First-principles data

intermetallic Pd5Sn [C2/m], (010) biaxial strain, ε = +3%; AM05; DOS near E_F (about ±0.2 eV): 0.759 states/eV per atom